DFT results

Nb₂O₈TaTi in Pmmm, #47 | LAK (remark: doubtful: it includes the strain energy of another functional's geometry) | mixing energy relative to TaNb₃O₈ and TaTi₃O₈ in the Pmmm structure -2.929 meV per atom